Nb4N3 (I4/mmm), Pt migration by the vacancy mechanism, on Nb's site, paired with a vacancy of Nb, rich limits set by the pure elements or spontaneous vacancies, ignoring other compounds / PBEsol on r2SCAN geometries (remark: the same calculation in r2SCAN missed its lab check; diffusion in real samples may be far faster) / E_a for diffusion, equilibrium c_v, Nb-rich: 4.98 eV / E_a for diffusion, equilibrium c_v, N-rich: 2.94 eV
Ni2Al3 (P-3m1), Ag migration by the vacancy mechanism, on Ni's site, paired with a vacancy of Ni, rich limits set by the pure elements or spontaneous vacancies, ignoring other compounds / optB86b-vdW on r2SCAN geometries (remark: the same calculation in r2SCAN missed its lab check; the whole cell distorts, so it may depend on the cell's size; an upper bound; diffusion in real samples may be far faster) / E_a for diffusion, equilibrium c_v, Ni-rich: 4.47 eV / E_a for diffusion, equilibrium c_v, Al-rich: 2.92 eV
Re (P63/mmc), Be migration by the vacancy mechanism, on Re's site, paired with a vacancy of Re / r²SCAN (remark: this method missed its lab check on differences between solutes) / E_a for diffusion, equilibrium c_v: 4.64 eV / activation energy of diffusion at a fixed vacancy concentration: 1.38 eV
cubic hafnium(IV) carbide (No. 225), vacancy-mediated Re diffusion, substitutional on the Hf site, paired with a Hf vacancy, chemical potentials limited by the elemental phases or spontaneous vacancy formation, competing compounds neglected / PBEsol on r2SCAN geometries (remark: the same calculation in r2SCAN missed its lab check; a lower path may be missing; diffusion in real samples may be far faster) / E_a for diffusion, equilibrium c_v, Hf-rich: 12.44 eV / E_a for diffusion, equilibrium c_v, C-rich: 11.23 eV
tetragonal Ru2Al3 (No. 139), vacancy-mediated Pt diffusion, substitutional on the Ru site, paired with a Ru vacancy, chemical potentials limited by the elemental phases or spontaneous vacancy formation, competing compounds neglected / PBEsol on r2SCAN geometries (remark: the same calculation in r2SCAN missed its lab check; an upper bound; diffusion in real samples may be far faster) / E_a for diffusion, equilibrium c_v, Ru-rich: 5.62 eV / E_a for diffusion, equilibrium c_v, Al-rich: 3.94 eV
cubic rhodium aluminide (No. 221), vacancy-mediated La diffusion, substitutional on the Rh site, paired with a Rh vacancy, chemical potentials limited by the elemental phases or spontaneous vacancy formation, competing compounds neglected / RPBE on r2SCAN geometries (remark: the same calculation in r2SCAN missed its lab check; may not be converged with the cell's size; an upper bound; diffusion in real samples may be far faster) / E_a for diffusion, equilibrium c_v, Rh-rich: 4.12 eV / E_a for diffusion, equilibrium c_v, Al-rich: 2.54 eV
cubic nickel disilicide (No. 225), vacancy-mediated Zn diffusion, substitutional on the Si site, paired with a Si vacancy, chemical potentials limited by the elemental phases or spontaneous vacancy formation, competing compounds neglected / r²SCAN (remark: this method missed its lab check; an upper bound; diffusion in real samples may be far faster) / E_a for diffusion, equilibrium c_v, Ni-rich: 1.56 eV / E_a for diffusion, equilibrium c_v, Si-rich: 1.73 eV
cubic trinickel silicide (No. 221), vacancy-mediated Re diffusion, substitutional on the Ni site, paired with a Ni vacancy, chemical potentials limited by the elemental phases or spontaneous vacancy formation, competing compounds neglected / PBEsol on r2SCAN geometries (remark: the same calculation in r2SCAN missed its lab check; diffusion in real samples may be far faster) / E_a for diffusion, equilibrium c_v, Ni-rich: 2.68 eV / E_a for diffusion, equilibrium c_v, Si-rich: 1.98 eV